Calculated properties

Q: What does r²SCAN+rVV10 give for the etch reaction AlF3(s) + H2O(g) → AlF2(OH)(g) + HF(g) of bulk AlF3 crystal (R-3c)?
A: The overall reaction energy per atom removed is 3.88 eV.

Task: estimate the RPBE//r²SCAN+rVV10 result for the reaction Hf* + 4 F* + 3 Ga(NMe2)3(g) → Hf vacancy + HfF(NMe2)3(g) + 3 GaF(NMe2)2(g) at a top Hf atom (originally bonded to 6 F) on (-111) facet of HfF4 (lateral cell area of 1.78 nm²) (remark: r2SCAN+rVV10 missed its lab check on which materials etch).
Answer: overall reaction energy per atom removed 2.19 eV